Computed values

When the S1 Sb1 Sc2 (112̄0) surface (R3m) (9.3 Å thick layer) is calculated with HSEsol (remark: doubtful: it includes the strain energy of another functional's geometry), the surface energy is 1.01 J/m2.
We ran DFT-r2SCAN on the (010) surface of La3Ga2Ge4 (C2/m) (8.5 Å film) and found that its surface energy is 0.78 J/m2.
We ran MS-PBEl on the Bi1 Pt2 Sn1 (100) surface (Pmmn) (8.4 Å thick layer) (remark: doubtful: it includes the strain energy of another functional's geometry) and found that its surface energy is 0.91 J/m2.
We ran DFT-HSE06 on the Ni2 Pd1 Zn3 (110) surface (P4/mmm) (5.9 Å thick layer) (remark: doubtful: it includes the strain energy of another functional's geometry) and found that its surface energy is 1.49 J/m2.
We ran AM05 on the delafossite silver aluminium oxide (101̄0) surface (R3̄m) (4.2 Å thick layer) (remark: doubtful: it includes the strain energy of another functional's geometry) and found that its surface energy is 2.40 J/m2.
We ran HISS on the S1 Sc2 Te1 (112̄0) surface (P6₃/mmc) (7.6 Å thick layer) (remark: doubtful: it includes the strain energy of another functional's geometry) and found that its surface energy is 0.91 J/m2.
When the Ag2 Ca1 Ge1 Si1 (100) surface (I4mm) (8.5 Å thick layer) is calculated with DFT-r2SCAN, the surface energy is 1.05 J/m2.
When the Ba1 Ge1 P1 Rh2 (100) surface (I4mm) (6.0 Å thick layer) is calculated with DFT-PBEsol, the surface energy is 1.36 J/m2.
We ran PBEsol+D3 on the anticotunnite dilithium oxide (010) surface (4.6 Å thick layer) (remark: doubtful: it includes the strain energy of another functional's geometry) and found that its surface energy is 1.36 J/m2.
We ran DFT-HSE06 on the Mg1 Sb1 Zr1 (001) surface (I4/mmm) (22.1 Å thick layer) (remark: doubtful: it includes the strain energy of another functional's geometry) and found that its surface energy is 0.55 J/m2.
We ran optB86b-vdW on the Pt1 Rh2 Ru1 (100) surface (I4/mmm) (7.6 Å thick layer) (remark: doubtful: it includes the strain energy of another functional's geometry) and found that its surface energy is 2.96 J/m2.
When the O4 W1 Y1 (010) surface (C2/c) (10.9 Å thick layer) is calculated with DFT (LDA) (remark: doubtful: it includes the strain energy of another functional's geometry), the surface energy is 1.19 J/m2.
We ran LAK on the (11-20) surface of InAl4P4As (R3m) (5.9 Å film) (remark: doubtful: it includes the strain energy of another functional's geometry) and found that its surface energy is 0.97 J/m2.
When the Ag2 Ca3 Zn1 (110) surface (P4/mmm) (10.2 Å thick layer) is calculated with r2SCAN+SOC, the surface energy is 0.67 J/m2.
We ran HISS on the As3 Ga5 Sb2 (100) surface (I4̄m2) (6.2 Å thick layer) and found that its surface energy is 0.70 J/m2.
We ran MACE-MPA-0 (machine-learned potential) on the Mg1 Rh2 Si1 (110) surface (Fm3̄m) (4.2 Å thick layer) and found that its surface energy is 1.25 J/m2.
We ran SOGGA on the Ge2 Ni2 Np1 (100) surface (I4/mmm) (6.0 Å thick layer) (remark: not the ground state; doubtful: it includes the strain energy of another functional's geometry) and found that its surface energy is 1.93 J/m2.
When the Bi1 Sc1 Zr2 (001) surface (Cmcm) (4.3 Å thick layer) is calculated with DFT-HSE06 (remark: doubtful: it includes the strain energy of another functional's geometry), the surface energy is 1.35 J/m2.
We ran DFT (LDA) on the Co2 Ge1 Ni2 Si3 (110) surface (Fmm2) (11.0 Å thick layer) (remark: doubtful: it includes the strain energy of another functional's geometry) and found that its surface energy is 1.54 J/m2.
We ran r2SCAN+SOC on the Mo1 Ta3 W2 (112̄0) surface (P3m1) (4.6 Å thick layer) (remark: doubtful: it includes the strain energy of another functional's geometry) and found that its surface energy is 2.99 J/m2.
When the (110) surface of BaPt2Sb2 (C2/m) (14.3 Å film) is calculated with HSE03 (remark: doubtful: it includes the strain energy of another functional's geometry), the surface energy is 0.58 J/m2.
When the CmAs (001) surface (Fm3̄m) (11.6 Å thick layer) is calculated with HISS (remark: doubtful: it includes the strain energy of another functional's geometry), the surface energy is 0.66 J/m2.
We ran MS1 on a (010) slab of Sc₂Te₃ (scandium sesquitelluride) (P2₁/m) (6.1 Å thick layer) (remark: doubtful: it includes the strain energy of another functional's geometry) and found that its surface energy is 0.62 J/m2.
We ran BEEF-vdW on the Co3 Ti4 W1 (110) surface (P4/mmm) (10.7 Å thick layer) (remark: doubtful: it includes the strain energy of another functional's geometry) and found that its surface energy is 2.17 J/m2.